Computed values

ordered Ga0.75Al0.25P (space group Amm2), (001) plane strained biaxially by +2% by PW91 → hole conductivity effective mass (directional harmonic mean) 0.212 m_e, E_strain 6.781 meV per atom, average in-plane stress (σxx + σyy)/2 (tensile > 0) 2.493 GPa
magnesium orthogermanate (space group Fd-3m) by DFT (PBEsol) → hole conductivity effective mass (directional harmonic mean) 0.891 m_e
KAgSeO6 (space group P312), under 12 GPa pressure by DFT (PBE) → hole conductivity effective mass (directional harmonic mean) 2.992 m_e
ordered Sn0.5Si0.5O2 (space group F-43m) by r2SCAN meta-GGA (remark: doubtful) → hole conductivity effective mass (directional harmonic mean) 2.579 m_e
Mn2HfSnO6 (space group R3) by DFT (PBE) (remark: doubtful) → hole conductivity effective mass (directional harmonic mean) 3.889 m_e
Hf3SnO8 (space group P-43m) by DFT (PBE) (remark: doubtful) → hole conductivity effective mass (directional harmonic mean) 1.577 m_e
ordered K0.5Cs0.5Cl0.5I0.5 (space group P4/mmm) by WC (remark: doubtful) → hole conductivity effective mass (directional harmonic mean) 0.982 m_e
ordered AlP0.25As0.75 (space group Pmm2) by TPSS (remark: doubtful) → hole conductivity effective mass (directional harmonic mean) 0.307 m_e
ordered Zn0.5Cd0.5WO4 (space group P2), uniaxial strain ε = +0.8% along [100] by r2SCAN meta-GGA (remark: doubtful) → hole conductivity effective mass (directional harmonic mean) 1.121 m_e
Ge3Hf3N8 (space group P-6) by GLLB-SC → hole conductivity effective mass (directional harmonic mean) 1.690 m_e
YGaAl2N4 (space group P-42m), -1% uniaxial strain along [001] by DFT (PBEsol) → hole conductivity effective mass (directional harmonic mean) 1.775 m_e, E_strain 0.426 meV per atom, σ (uniaxial, tension positive) -1.049 GPa
TiSiO4 (space group P21/c) by TASK → hole conductivity effective mass (directional harmonic mean) 1.756 m_e
B1 sodium iodide, (111) plane strained biaxially by -1% by DFT (PBEsol) → hole conductivity effective mass (directional harmonic mean) 0.723 m_e, E_strain 0.575 meV per atom, average in-plane stress (σxx + σyy)/2 (tensile > 0) -0.278 GPa
sodium lanthanum titanate (space group I-42m) by PBEsol+U (remark: doubtful) → hole conductivity effective mass (directional harmonic mean) 1.920 m_e
SrAl2Se4 (space group Cccm) by r2SCAN meta-GGA (remark: doubtful) → hole conductivity effective mass (directional harmonic mean) 0.732 m_e
Mg6SeTe5 (space group Cmmm) by DFT (PBEsol) → hole conductivity effective mass (directional harmonic mean) 0.313 m_e